According to HSE06, CaCs2F4 (I4/mmm, tetragonal) has a theoretical largest gap near EF of 8.191 eV and a theoretical energy gap between occupied and unoccupied states of 8.191 eV.
At the HSE06 level, rhenium replacing tin in α-SnS (Pnma) (1 in every 16 substituted) shows a theoretical largest gap near EF of 0.513 eV, a theoretical energy gap between occupied and unoccupied states of 0.513 eV and a M_tot per cell of 1 Bohr magnetons. Experimentally, undoped SnS (orthorhombic, Pnma) has a band gap of 1.1 eV (approximate).